ScCo2Sn (space group Fm-3m), Ta_Sc, 1-in-8 replacement; r²SCAN; density of states within about 0.4 eV of the Fermi level 0.427 states/eV per atom; spin polarisation near the Fermi level 23.48 %; net spin moment of the cell 10.45 μB; largest spin moment on one atom 0.957 μB
Ni2Cu7 (space group P-31m); BEEF-vdW; density of states within about 0.4 eV of the Fermi level 0.552 states/eV per atom
MgTaIr2 (space group P4/mmm), Mg_Ir^{×}, cell size N_atoms = 32; v2-sregTM; density of states within about 0.4 eV of the Fermi level 0.574 states/eV per atom
indium antimonide-IV (space group Cmcm), Mo_In (site 1 of 2), 1-in-12 replacement; vdW-DF2; density of states within about 0.4 eV of the Fermi level 0.444 states/eV per atom; spin polarisation near the Fermi level 1.34 %; net spin moment of the cell 1.957 μB; largest spin moment on one atom 1.660 μB
CuAl3 (space group R-3m), Hg substituting for Al (site 1 of 4), 1 in 24; OFR2; density of states within about 0.4 eV of the Fermi level 0.366 states/eV per atom
Fr2AlSb2 (space group C2/c); r²SCAN; density of states within about 0.4 eV of the Fermi level 0.785 states/eV per atom
TiCoAl4 (space group Amm2); HISS; density of states within about 0.4 eV of the Fermi level 0.366 states/eV per atom
Hf4MoC5 (space group R-3m), Y_Hf (site 1 of 2), 1-in-16 replacement; r²SCAN (remark: doubtful: the cells may differ in a second way, such as a distortion that only some of them made, so their differences needn't come from the stated change); density of states within about 0.4 eV of the Fermi level 0.228 states/eV per atom
Ni6AuAg3In2 (space group P3m1); N12; density of states within about 0.4 eV of the Fermi level 1.053 states/eV per atom
rhombohedral bismuth, Nb_Bi, 1-in-32 replacement; HSE; density of states within about 0.4 eV of the Fermi level 0.323 states/eV per atom
Ti2TaNbN4 (space group I4/mmm); r2SCAN+SOC; density of states within about 0.4 eV of the Fermi level 0.437 states/eV per atom
LaAuZnAs2 (space group P3m1), Vac_Zn^{×}, cell size N_atoms = 45; r²SCAN; density of states within about 0.4 eV of the Fermi level 0.162 states/eV per atom
inverse Heusler Mn2CoGe (space group F-43m), Zn substituting for Co, 25% Zn; TM (remark: doubtful); density of states within about 0.4 eV of the Fermi level 0.667 states/eV per atom; spin polarisation near the Fermi level 49.53 %; net spin moment of the cell 11.61 μB; largest spin moment on one atom 2.792 μB
Ge5Te6 (space group C2/m), Vac_Te^{×} (site 2 of 3), cell size N_atoms = 33; r2SCAN+rVV10; density of states within about 0.4 eV of the Fermi level 0.311 states/eV per atom
L10 VIr, Pb_Ir, 1-in-16 replacement; HSE; density of states within about 0.4 eV of the Fermi level 0.555 states/eV per atom
Sc3Cu7Zn2 (space group R-3m); vdW-DF2; density of states within about 0.4 eV of the Fermi level 0.732 states/eV per atom